DFT results

When Ba₄Nb₃O₁₀ in I4/mmm, #139 is calculated with r²SCAN, the bulk modulus B_0 is 149 GPa.